compound & symmetry & case & theory & remark & result \\
\hline
Cr4 V5 Zn1 & No. 123 & (110) facet, film 8.2 angstroms in thickness & HISS & - & density of states N(E) averaged over approximately E$_{F}$ ± 0.2 eV 0.502 states/eV per atom \\
Mo1 Ni2 & No. 191 & (11-20) facet, film 10.1 angstroms in thickness & r2SCAN meta-GGA & - & density of states N(E) averaged over approximately E$_{F}$ ± 0.2 eV 1.109 states/eV per atom \\
Au2 Yb1 & No. 139 & (110) facet, film 5.2 angstroms in thickness & r2SCAN+D4 & doubtful & density of states N(E) averaged over approximately E$_{F}$ ± 0.2 eV 0.238 states/eV per atom \\
RhPdZnGa & - & (110) film, about 8 Å thick & N12-SX & doubtful & density of states N(E) averaged over approximately E$_{F}$ ± 0.2 eV 0.334 states/eV per atom \\
VWFe2 & - & (110) film, about 8 Å thick, with Mn for the outermost Fe & GGA-PBEsol & doubtful & density of states N(E) averaged over approximately E$_{F}$ ± 0.2 eV 0.957 states/eV per atom; spin polarization near the Fermi level -22.61 %; max. atomic spin moment m$_{s}$ 1.670 μ_B \\
Nb1 Rh1 Ta1 Ti1 & No. 216 & (110) facet, film 8.9 angstroms in thickness & HSEsol & - & density of states N(E) averaged over approximately E$_{F}$ ± 0.2 eV 0.677 states/eV per atom \\
Ge2 Hf1 Sc2 & No. 127 & (100) facet, film 10.7 angstroms in thickness & r2SCAN meta-GGA & - & density of states N(E) averaged over approximately E$_{F}$ ± 0.2 eV 1.136 states/eV per atom \\
Cu1 Ta5 W4 & No. 123 & - & GGA-PBEsol & - & density of states N(E) averaged over approximately E$_{F}$ ± 0.2 eV 0.799 states/eV per atom; G$_{Hill}$ 72.65 GPa; E$_{Hill}$ 198.3 GPa; elastic tensor component C$_{11}$ 347.8 GPa; elastic tensor component C$_{12}$ 212.7 GPa; elastic tensor component C$_{13}$ 183.2 GPa \\
Hf1 Si2 & No. 180 & (0001) facet, film 11.3 angstroms in thickness & HSE06 hybrid DFT & doubtful & density of states N(E) averaged over approximately E$_{F}$ ± 0.2 eV 0.322 states/eV per atom \\
Co1 Ti2 & No. 140 & (100) facet, film 11.6 angstroms in thickness & r2SCAN+rVV10 & - & density of states N(E) averaged over approximately E$_{F}$ ± 0.2 eV 1.202 states/eV per atom \\
Nb1 Ni2 Pt6 & No. 12 & (100) facet, film 11.0 angstroms in thickness & HSE06 hybrid DFT & - & density of states N(E) averaged over approximately E$_{F}$ ± 0.2 eV 0.520 states/eV per atom \\
Ge2 Mn3 & No. 166 & (10-11) facet, film 4.2 angstroms in thickness & GGA-PBEsol & doubtful: the cells may be in different spin or electronic states, so their differences needn't come from the stated change & density of states N(E) averaged over approximately E$_{F}$ ± 0.2 eV 0.808 states/eV per atom; spin polarization near the Fermi level 9.49 %; max. atomic spin moment m$_{s}$ 2.314 μ_B \\
Al3 Fe4 & - & (001) film, ~10 Å slab cut parallel to the {100} planes of the cubic parent structure & GGA-PBEsol & - & density of states N(E) averaged over approximately E$_{F}$ ± 0.2 eV 0.741 states/eV per atom; spin polarization near the Fermi level -26.53 %; max. atomic spin moment m$_{s}$ 2.047 μ_B \\
As2 La1 U1 & No. 123 & (110) facet, film 11.8 angstroms in thickness & MGGAC & - & density of states N(E) averaged over approximately E$_{F}$ ± 0.2 eV 0.295 states/eV per atom; spin polarization near the Fermi level 59.56 %; max. atomic spin moment m$_{s}$ 2.734 μ_B \\
Ca2MgNi2 & Immm & (100) surface, 10.3 Å film & WC & doubtful & density of states N(E) averaged over approximately E$_{F}$ ± 0.2 eV 0.489 states/eV per atom \\
Bi2 Pd1 Y1 & No. 129 & (101) facet, film 8.2 angstroms in thickness & r2SCAN meta-GGA & - & density of states N(E) averaged over approximately E$_{F}$ ± 0.2 eV 0.612 states/eV per atom \\